First-principles data

With rev-vdW-DF2//r²SCAN+rVV10, we obtain for the reaction OH(surface) + 1/2 Br2(g) → Br(surface) + 1/2 O2(g) + 1/2 H2(g) on hydroxylated monoclinic ZrO2(-111), with 4.5 bridging OH per nm², after replacing 3.0 OH per nm² by Br (1.33 nm² cell) (remark: not checked against measurements) a mean energy change of the reaction on going from zero to this coverage of 1.50 eV. Calculations on the reaction O(surface) + F2(g) → 2 F(surface) + 1/2 O2(g) on rearranged configuration of F-bearing a-SiO₂ after F-for-O substitution (2.8 O nm⁻², 2 F per O) (1.45 nm² supercell) with rev-vdW-DF2//r²SCAN+rVV10 (remark: not checked against measurements; one patch of a glass that a learned potential made) yield a mean energy change of the reaction on going from zero to this coverage of -3.97 eV. Calculations on the reaction 1/2 O2(g) → O(surface) on initially bare TiN(100), after adsorbing 2.8 O per nm² (0.71 nm² cell) with r²SCAN+rVV10 (remark: not checked against measurements; a rebuilt layer, which a real surface needn't reach) yield a mean energy change of the reaction on going from zero to this coverage of -3.12 eV and a mean ΔE_rxn from 1.4 nm⁻² up to this coverage of -2.98 eV. Calculations on the reaction HBr(g) → Br(surface) + 1/2 H2(g) on Br-adsorbed Cu(111) (θ = 4.6 Br/nm², initially adsorbate-free surface) (0.66 nm² supercell) with r²SCAN+rVV10 (remark: this method missed its lab check) yield a mean energy change of the reaction on going from zero to this coverage of -1.69 eV. With r²SCAN+rVV10, we obtain for the reaction 1/2 H2(g) → H(surface) on rearranged form of bare C54-TiSi2(001), after adsorbing 15.3 H per nm² (1.57 nm² supercell) (remark: not checked against measurements; a rebuilt layer, which a real surface needn't reach) a mean energy change of the reaction on going from zero to this coverage of -0.19 eV and a mean ΔE_rxn from 11.5 nm⁻² up to this coverage of -0.18 eV. With r²SCAN+rVV10, we obtain for the reaction HCl(g) → HCl(surface, split or whole) on HCl-covered rutile TiO₂(110) (0.9 HCl/nm², initially bare) (1.15 nm² supercell) (remark: not checked against measurements; sensitive to the slab's thickness) a mean energy change of the reaction on going from zero to this coverage of -1.54 eV. Calculations on the reaction N(surface) + 3/2 Cl2(g) → 3 Cl(surface) + 1/2 N2(g) on β-Si₃N₄(101̄0) after exchange of 2.3 N/nm² for Cl at a Cl:N ratio of 3:1, starting from the bare surface (1.32 nm² supercell) with HSE06//r²SCAN+rVV10 (remark: not checked against measurements; a rebuilt layer, which a real surface needn't reach) yield a mean energy change of the reaction on going from zero to this coverage of -6.42 eV. With RPBE//r²SCAN+rVV10, we obtain for the reaction N(surface) + 3 HF(g) → 3 F(surface) + NH3(g) on AlN(10-10), with one F on each top Al and one H on each top N, after replacing 4.3 N per nm² by 3 F each (0.93 nm² supercell) (remark: not checked against measurements; a rebuilt layer, which a real surface needn't reach) a mean energy change of the reaction on going from zero to this coverage of -2.12 eV and a mean ΔE_rxn from 3.2 nm⁻² up to this coverage of -2.17 eV.